Relaxed structures from a DFT study of S on Te's site at the Zn core of the 30° Shockley partial in ZnTe (F-43m)

They can include metastable forms and reference structures, such as a clean host or a free molecule. Learned potentials proposed many of the starting structures, and made any amorphous part.

The defect in the dipole's cell (STe287Zn288, charge -1, net moment 1 μB), relaxed in r2SCAN:
576
Lattice="23.1802 -21.2111 1.0321 21.8721 21.2111 -1.1864 0 0 17.2967" pbc="T T T"
Te 11.871 10.119 -0.566
Zn 14.381 10.989 -0.451
Zn 29.391 11.066 -0.531
Te 29.39 13.689 -0.492
Te 16.929 6.582 -0.389
Te 24.456 6.61 -0.352
Zn 19.425 7.466 -0.352
Zn 26.936 7.509 -0.414
Te 19.411 10.12 -0.381
Te 26.911 10.146 -0.433
Zn 21.909 11.01 -0.377
Te 14.411 13.655 -0.441
Te 21.921 13.658 -0.351
Zn 16.924 14.529 -0.363
Zn 24.421 14.557 -0.383
Zn 24.527 3.967 -0.264
Te 24.458 17.201 -0.308
Zn 19.498 18.083 -0.261
Zn 22.236 0.43 -0.078
Te 27.282 -0.457 -0.035
Zn 14.736 0.339 0
Zn 19.899 -3.103 0.107
Zn 27.425 -3.103 0.148
Zn 29.767 0.415 0.105
Te 17.426 -3.991 0.172
Te 32.557 -3.834 0.3
Te 15.006 -7.527 0.357
Zn 32.547 -6.537 0.388
Zn 12.473 -3.085 0.357
Zn 10.016 -6.634 0.591
Te 10 -4.028 0.643
Te 40.162 -4.027 0.747
Zn 35.116 -3.042 0.687
Zn 5.089 -3.096 0.813
Te 42.818 -0.469 0.904
Te 5.177 -0.447 0.935
Zn 40.357 0.44 0.961
Zn 2.73 0.453 1.034
Te 35.147 -0.395 1.063
Te 40.547 3.086 1.192
Zn 5.514 3.971 1.283
Zn 35.614 4.033 1.39
Te 35.652 6.661 1.424
Zn 8.105 7.471 1.486
Te 10.688 2.973 1.569
Te 33.127 3.178 1.638
Zn 30.65 7.585 1.603
Te 30.647 10.204 1.615
Zn 13.171 3.899 1.721
Te 13.15 6.575 1.674
Te 28.196 6.629 1.74
Te 15.647 10.116 1.722
Zn 25.659 11.03 1.738
Zn 28.155 14.577 1.688
Zn 28.255 3.992 1.827
Te 20.702 6.6 1.82
Zn 15.652 7.452 1.759
Zn 23.191 7.489 1.809
Te 23.166 10.134 1.784
Zn 18.151 10.996 1.778
Te 18.172 13.652 1.801
Te 25.661 13.67 1.768
Zn 20.676 14.542 1.818
Te 18.287 3.066 1.88
Te 25.791 3.078 1.902
Zn 20.769 3.95 1.902
Te 20.725 17.192 1.893
Zn 23.233 18.099 1.869
Zn 11.172 0.3 1.987
Te 23.497 -0.461 2.1
S 30.863 -0.436 2.08
Zn 18.504 0.423 2.099
Zn 25.958 0.435 2.075
Te 16.054 -0.476 2.169
Te 26.151 -18.108 2.289
Zn 21.177 -17.218 2.319
Te 21.171 -3.987 2.278
Te 28.746 -3.92 2.33
Zn 16.168 -3.111 2.339
Zn 23.654 -3.105 2.262
Zn 31.178 -2.839 2.326
Te 21.25 -14.571 2.397
Te 28.753 -14.576 2.408
Zn 23.757 -13.681 2.378
Te 23.781 -11.027 2.4
Zn 18.772 -10.155 2.438
Zn 26.287 -10.142 2.419
Te 18.747 -7.515 2.414
Te 26.286 -7.482 2.381
Zn 21.235 -6.631 2.365
Zn 28.794 -6.595 2.432
Zn 32.952 0.625 2.355
Zn 16.278 -13.677 2.49
Te 31.3 -11.061 2.506
Te 16.279 -11.043 2.519
Te 33.819 -7.488 2.55
Zn 13.756 -6.653 2.534
Te 13.717 -4.036 2.486
Zn 33.804 -10.173 2.608
Zn 11.279 -10.152 2.682
Te 11.267 -7.533 2.724
Zn 36.342 -6.657 2.744
Te 36.398 -3.997 2.816
Zn 8.806 -3.105 2.85
Zn 38.93 -3.133 2.917
Te 6.303 -4.004 2.951
Te 8.859 -0.479 3.085
Te 39.109 -0.477 3.102
Zn 36.65 0.42 3.139
Zn 44.064 0.446 3.084
Zn 6.437 0.475 3.091
Te 1.472 -0.456 3.181
Te 6.774 3.106 3.449
Zn 39.327 3.994 3.366
Te 36.847 3.074 3.484
Zn 9.364 3.92 3.643
Zn 34.417 7.572 3.598
Te 9.35 6.592 3.672
Zn 31.913 4.166 3.771
Te 31.908 6.76 3.755
Zn 11.87 7.445 3.816
Te 11.876 10.13 3.759
Zn 29.393 11.064 3.798
Te 29.39 13.688 3.837
Te 14.508 3.047 3.94
Te 29.533 3.048 3.944
Te 16.933 6.591 3.94
Zn 26.94 7.509 3.907
Te 19.411 10.124 3.945
Te 26.912 10.147 3.892
Zn 14.385 10.996 3.875
Zn 21.91 11.012 3.949
Te 14.411 13.661 3.883
Zn 24.421 14.559 3.942
Zn 29.732 0.367 4.041
Zn 16.996 3.935 4.024
Te 24.458 6.611 3.972
Zn 19.429 7.471 3.976
Te 21.92 13.66 3.974
Zn 16.923 14.531 3.965
Te 24.457 17.202 4.014
Te 22.053 3.074 4.08
Zn 24.525 3.967 4.05
Zn 19.497 18.085 4.068
Te 27.245 -0.455 4.234
Te 12.356 -0.502 4.315
Te 19.781 -0.46 4.274
Zn 14.79 0.419 4.321
Zn 22.244 0.432 4.252
Te 24.933 -3.981 4.44
Zn 19.907 -3.102 4.434
Te 22.4 -18.115 4.471
Zn 24.92 -17.219 4.459
Te 24.997 -14.565 4.536
Te 22.502 -7.507 4.531
Zn 24.998 -6.63 4.531
Te 17.437 -3.996 4.501
Te 32.572 -3.836 4.523
Zn 27.42 -3.095 4.464
Te 17.513 -14.576 4.632
Zn 20.011 -13.684 4.566
Zn 27.517 -13.691 4.572
Te 20.023 -11.039 4.593
Te 27.542 -11.027 4.586
Zn 22.52 -10.155 4.561
Te 30.066 -7.48 4.605
Zn 17.493 -6.63 4.58
Zn 12.456 -3.112 4.638
Zn 15.036 -10.155 4.693
Zn 30.059 -10.161 4.66
Te 15.014 -7.53 4.686
Zn 32.559 -6.534 4.664
Te 12.538 -11.018 4.827
Zn 10.021 -6.652 4.91
Te 10.003 -4.039 4.982
Zn 35.124 -3.109 4.968
Te 40.162 -4.024 5.079
Zn 5.089 -3.097 5.132
Zn 33.123 0.722 5.052
Te 42.813 -0.467 5.238
Te 5.183 -0.448 5.244
Te 35.427 -0.466 5.319
Zn 40.348 0.441 5.29
Zn 10.043 0.3 5.408
Zn 2.735 0.454 5.35
Te 40.543 3.087 5.513
Zn 5.529 3.967 5.622
Zn 35.655 4.067 5.643
Te 35.673 6.687 5.73
Te 10.584 2.965 5.811
Zn 8.114 7.454 5.843
Te 33.179 3.224 5.868
Zn 30.654 7.582 5.938
Te 30.649 10.202 5.95
Te 13.124 6.523 5.999
Te 15.637 10.1 6.047
Zn 28.145 14.57 6.016
Zn 13.134 3.817 6.055
Zn 28.266 3.96 6.089
Te 20.705 6.601 6.146
Te 28.205 6.609 6.053
Zn 15.626 7.428 6.086
Zn 23.194 7.487 6.132
Te 23.165 10.132 6.109
Zn 18.142 10.987 6.104
Zn 25.657 11.025 6.063
Te 18.168 13.646 6.127
Te 25.654 13.663 6.094
Zn 20.674 14.539 6.143
Te 18.296 3.067 6.21
Te 25.797 3.079 6.218
Zn 20.777 3.952 6.229
Te 20.727 17.19 6.22
Zn 23.237 18.097 6.195
Te 31.042 -0.402 6.289
Te 23.523 -0.455 6.426
Zn 18.51 0.423 6.418
Zn 25.995 0.442 6.39
Te 16.06 -0.468 6.487
Te 26.159 -18.108 6.614
Zn 21.173 -17.22 6.643
Te 21.178 -3.982 6.606
Te 28.747 -3.955 6.641
Zn 23.661 -3.1 6.588
Zn 31.249 -3.039 6.643
Te 21.247 -14.572 6.719
Te 28.757 -14.58 6.739
Zn 23.753 -13.684 6.7
Te 23.776 -11.032 6.722
Zn 26.281 -10.152 6.74
Te 18.753 -7.509 6.741
Te 26.275 -7.496 6.702
Zn 21.241 -6.626 6.69
Zn 28.779 -6.616 6.747
Zn 16.157 -3.109 6.65
Zn 16.296 -13.663 6.807
Te 31.301 -11.071 6.839
Te 16.289 -11.033 6.843
Zn 18.78 -10.147 6.762
Zn 13.753 -6.634 6.848
Te 13.702 -4.017 6.803
Zn 33.799 -10.164 6.928
Te 33.809 -7.479 6.86
Zn 11.28 -10.147 7.007
Te 11.267 -7.527 7.054
Zn 36.335 -6.664 7.07
Te 36.387 -3.999 7.142
Zn 8.765 -3.07 7.153
Zn 38.918 -3.13 7.243
Te 6.284 -4.017 7.276
Te 39.091 -0.469 7.446
Zn 6.474 0.387 7.414
Zn 44.072 0.445 7.41
Te 1.482 -0.457 7.505
Te 8.869 -0.515 7.543
Zn 36.653 0.507 7.495
Zn 39.338 4.003 7.69
Te 6.758 3.053 7.786
Te 36.835 3.128 7.798
Zn 34.428 7.562 7.91
Zn 9.349 3.788 7.987
Zn 31.918 4.077 8.044
Te 9.358 6.511 8.013
Te 31.932 6.697 8.066
Zn 11.856 7.435 8.132
Te 11.868 10.122 8.076
Zn 29.393 11.064 8.126
Zn 26.946 7.496 8.22
Te 26.915 10.137 8.213
Zn 14.378 10.989 8.197
Te 14.405 13.657 8.208
Te 29.391 13.687 8.162
Te 14.492 3.01 8.268
Te 29.505 3.107 8.286
Zn 16.97 3.923 8.34
Te 16.928 6.583 8.261
Te 24.462 6.608 8.296
Zn 19.425 7.467 8.299
Te 19.409 10.121 8.27
Zn 21.908 11.01 8.273
Te 21.919 13.659 8.301
Zn 16.919 14.53 8.287
Zn 24.42 14.556 8.268
Te 24.456 17.2 8.344
Zn 29.726 0.483 8.44
Te 22.062 3.072 8.404
Zn 24.535 3.966 8.372
Zn 19.494 18.084 8.392
Te 12.34 -0.555 8.511
Te 19.782 -0.457 8.599
Te 27.275 -0.456 8.566
Zn 22.25 0.43 8.572
Zn 14.737 0.341 8.651
Te 22.399 -18.116 8.795
Zn 24.918 -17.222 8.78
Te 17.429 -3.988 8.821
Te 24.948 -3.978 8.763
Zn 19.903 -3.101 8.757
Zn 27.445 -3.106 8.778
Te 24.992 -14.567 8.859
Zn 20.017 -13.681 8.891
Zn 27.51 -13.692 8.893
Te 20.027 -11.037 8.918
Te 27.536 -11.03 8.908
Zn 22.524 -10.153 8.885
Te 22.506 -7.505 8.855
Te 30.057 -7.487 8.927
Zn 17.489 -6.624 8.904
Zn 25.003 -6.629 8.854
Te 32.573 -3.893 8.887
Te 17.518 -14.569 8.956
Zn 15.035 -10.15 9.014
Zn 30.05 -10.159 8.98
Te 15.008 -7.523 9.004
Zn 32.563 -6.582 9.006
Zn 12.474 -3.085 9.006
Te 12.539 -11.026 9.147
Zn 10.017 -6.635 9.241
Te 10.001 -4.029 9.293
Zn 35.111 -3.141 9.302
Te 40.156 -4.023 9.401
Zn 5.088 -3.096 9.464
Te 35.373 -0.46 9.633
Te 42.814 -0.469 9.562
Te 5.173 -0.447 9.585
Zn 40.353 0.444 9.622
Zn 2.726 0.451 9.686
Te 40.541 3.089 9.84
Zn 5.512 3.969 9.932
Zn 35.686 4.086 9.992
Te 35.674 6.7 10.06
Zn 8.103 7.467 10.134
Zn 33.172 0.72 10.179
Te 10.687 2.974 10.217
Te 33.178 3.279 10.234
Zn 30.671 7.559 10.245
Te 13.146 6.579 10.323
Te 30.656 10.183 10.266
Zn 28.155 14.575 10.339
Zn 13.169 3.902 10.37
Te 28.206 6.628 10.386
Zn 15.649 7.455 10.408
Te 15.643 10.12 10.373
Te 23.168 10.131 10.432
Zn 18.147 10.998 10.427
Zn 25.663 11.022 10.385
Te 25.663 13.664 10.416
Te 18.292 3.066 10.528
Te 25.798 3.076 10.546
Zn 20.776 3.949 10.55
Zn 28.25 3.994 10.451
Te 20.705 6.598 10.469
Zn 23.195 7.486 10.456
Te 18.166 13.655 10.451
Zn 20.672 14.542 10.468
Te 20.721 17.193 10.546
Zn 23.23 18.099 10.519
Zn 11.17 0.3 10.634
Te 23.529 -0.457 10.749
Te 30.958 -0.438 10.723
Zn 18.511 0.423 10.749
Zn 26 0.437 10.713
Te 16.06 -0.475 10.819
Te 26.148 -18.109 10.94
Te 21.18 -3.981 10.926
Zn 23.666 -3.103 10.909
Zn 21.175 -17.22 10.969
Te 21.247 -14.573 11.045
Zn 23.754 -13.687 11.026
Te 23.774 -11.034 11.048
Te 26.271 -7.501 11.028
Zn 21.241 -6.625 11.012
Te 28.738 -3.97 10.975
Zn 16.169 -3.111 10.988
Zn 31.248 -3.105 11.009
Te 28.75 -14.58 11.057
Zn 16.303 -13.657 11.132
Zn 26.28 -10.158 11.066
Zn 18.781 -10.146 11.085
Te 18.753 -7.508 11.062
Zn 28.777 -6.634 11.076
Te 13.718 -4.037 11.135
Te 31.297 -11.067 11.154
Te 16.288 -11.028 11.165
Te 33.813 -7.5 11.199
Zn 13.757 -6.654 11.182
Zn 11.283 -10.157 11.329
Zn 33.803 -10.183 11.256
Te 11.268 -7.538 11.373
Zn 36.335 -6.67 11.398
Te 36.383 -4.001 11.475
Zn 8.807 -3.106 11.499
Te 6.304 -4.006 11.6
Zn 38.918 -3.136 11.57
Te 8.859 -0.48 11.733
Zn 44.053 0.444 11.745
Zn 6.438 0.475 11.739
Te 1.464 -0.456 11.835
Te 39.086 -0.473 11.773
Zn 36.652 0.493 11.824
Zn 39.341 4.001 12.02
Te 6.774 3.106 12.097
Te 36.836 3.117 12.137
Zn 34.429 7.566 12.248
Zn 9.364 3.921 12.291
Te 9.349 6.593 12.322
Zn 31.899 4.111 12.426
Te 31.927 6.718 12.406
Te 11.871 10.136 12.415
Zn 29.4 11.052 12.445
Zn 11.868 7.449 12.467
Te 26.916 10.139 12.541
Zn 14.381 10.998 12.528
Te 14.402 13.666 12.542
Te 29.393 13.679 12.484
Te 14.508 3.048 12.587
Te 29.498 3.107 12.634
Te 16.932 6.591 12.586
Te 24.463 6.607 12.621
Zn 19.429 7.47 12.622
Zn 26.946 7.5 12.56
Te 19.411 10.123 12.591
Zn 21.91 11.011 12.595
Te 21.921 13.659 12.621
Zn 16.917 14.534 12.616
Zn 24.421 14.556 12.587
Te 22.061 3.071 12.728
Zn 16.997 3.935 12.67
Zn 24.534 3.964 12.702
Te 24.458 17.2 12.661
Zn 19.49 18.086 12.72
Te 19.795 -0.459 12.922
Te 27.254 -0.461 12.912
Zn 22.264 0.43 12.901
Zn 29.691 0.488 12.903
Te 12.356 -0.504 12.961
Zn 14.79 0.419 12.967
Te 22.393 -18.117 13.124
Zn 24.915 -17.222 13.109
Te 17.44 -3.995 13.149
Te 24.942 -3.98 13.089
Zn 19.91 -3.102 13.08
Zn 27.44 -3.112 13.116
Te 24.993 -14.569 13.186
Zn 20.015 -13.682 13.216
Zn 27.514 -13.699 13.221
Te 20.023 -11.037 13.242
Te 27.536 -11.036 13.235
Zn 22.521 -10.155 13.21
Te 22.502 -7.506 13.18
Zn 17.494 -6.63 13.229
Zn 24.998 -6.631 13.18
Te 32.573 -3.909 13.237
Te 17.515 -14.57 13.283
Zn 15.037 -10.156 13.342
Zn 30.053 -10.177 13.311
Te 15.014 -7.531 13.335
Te 30.055 -7.5 13.258
Zn 32.56 -6.598 13.341
Zn 12.456 -3.113 13.286
Te 12.539 -11.024 13.476
Zn 10.022 -6.656 13.559
Te 10.003 -4.042 13.63
Zn 35.112 -3.14 13.64
Te 40.15 -4.02 13.733
Zn 5.089 -3.096 13.779
Te 42.79 -0.466 13.897
Te 5.183 -0.448 13.891
Te 35.357 -0.462 13.968
Zn 40.317 0.44 13.971
Zn 2.736 0.454 13.998
Zn 10.044 0.3 14.055
Te 40.531 3.085 14.174
Zn 5.529 3.967 14.271
Zn 35.68 4.074 14.337
Te 35.672 6.69 14.392
Te 10.584 2.965 14.459
Zn 8.114 7.453 14.494
Zn 33.166 0.718 14.564
Te 33.17 3.277 14.585
Te 13.124 6.523 14.647
Zn 30.664 7.561 14.593
Te 30.654 10.184 14.596
Zn 13.135 3.817 14.702
Te 28.204 6.616 14.723
Zn 15.626 7.428 14.733
Te 15.638 10.099 14.695
Zn 25.657 11.024 14.709
Te 25.654 13.662 14.739
Zn 28.145 14.57 14.66
Zn 28.252 3.975 14.812
Te 20.705 6.599 14.791
Zn 23.193 7.486 14.78
Te 23.165 10.13 14.755
Zn 18.142 10.986 14.75
Te 18.17 13.644 14.772
Zn 20.675 14.538 14.789
Zn 23.238 18.097 14.84
Te 18.296 3.066 14.855
Te 25.793 3.075 14.879
Zn 20.778 3.951 14.875
Te 20.729 17.189 14.864
Te 16.059 -0.47 15.132
Te 23.532 -0.456 15.086
Te 30.96 -0.439 15.136
Zn 18.51 0.421 15.06
Zn 26.007 0.439 15.071
Zn 23.662 -3.102 15.235
Te 26.16 -18.108 15.262
Zn 21.167 -17.221 15.296
Zn 21.241 -6.627 15.339
Te 21.178 -3.982 15.253
Te 28.733 -3.967 15.306
Zn 16.156 -3.11 15.297
Te 21.242 -14.574 15.37
Te 28.757 -14.581 15.389
Zn 23.75 -13.687 15.351
Te 23.772 -11.035 15.372
Zn 26.278 -10.157 15.389
Zn 18.78 -10.148 15.412
Te 18.753 -7.51 15.39
Te 26.269 -7.501 15.352
Zn 28.772 -6.628 15.399
Zn 31.248 -3.104 15.356
Zn 16.3 -13.662 15.462
Te 31.3 -11.072 15.493
Te 16.288 -11.033 15.494
Te 33.803 -7.476 15.547
Zn 13.752 -6.637 15.497
Te 13.702 -4.02 15.45
Zn 33.797 -10.164 15.592
Zn 11.281 -10.152 15.659
Te 11.267 -7.533 15.703
Zn 36.329 -6.653 15.732
Te 36.367 -3.985 15.821
Zn 8.765 -3.07 15.8
Te 6.284 -4.017 15.921
Zn 38.905 -3.128 15.9
Te 1.484 -0.457 16.15
Te 39.027 -0.466 16.118
Zn 6.476 0.388 16.061
Zn 44.075 0.445 16.055
Te 8.869 -0.516 16.189
Zn 36.561 0.476 16.238
Te 6.759 3.054 16.434
Zn 39.321 3.994 16.354
Te 36.816 3.107 16.486
Zn 9.35 3.788 16.636
Zn 34.42 7.555 16.581
Te 9.36 6.511 16.663
Te 31.922 6.695 16.74
Zn 31.889 4.078 16.802
Zn 11.858 7.432 16.783
Te 14.492 3.008 16.915
Te 29.5 3.05 16.983
Zn 16.97 3.921 16.986
Te 22.054 3.073 17.053
Te 12.339 -0.556 17.158
Te 19.771 -0.46 17.244
Te 22.401 -18.116 17.442
Zn 24.92 -17.219 17.427
Te 24.936 -3.981 17.413
Te 24.994 -14.565 17.508
Zn 20.009 -13.686 17.543
Zn 27.511 -13.688 17.543
Zn 22.521 -10.156 17.536
Te 22.503 -7.508 17.505
Zn 25 -6.631 17.507
Te 17.509 -14.577 17.612
Te 20.023 -11.041 17.568
Te 27.538 -11.025 17.558
Zn 30.051 -10.151 17.632
Te 30.055 -7.476 17.582
Zn 17.486 -6.627 17.553
Zn 15.031 -10.155 17.666
Te 12.536 -11.033 17.801
